## ordered Na$_{0.5}$Li$_{0.5}$TaO$_{3}$ in I4/mmm, tetragonal
DFT (r2SCAN) results
mean atomic volume: 11 Å3/atom

## CsTaS3 in P63mc
r2SCAN+rVV10 results
mean atomic volume: 27 Å3/atom

## LiLa$_{2}$RhO$_{6}$ in P2$_{1}$/c, monoclinic
DFT (r2SCAN) results
mean atomic volume: 12 Å3/atom

## LiTl$_{2}$Br$_{6}$ in P-1, triclinic
r2SCAN+rVV10 results
mean atomic volume: 30 Å3/atom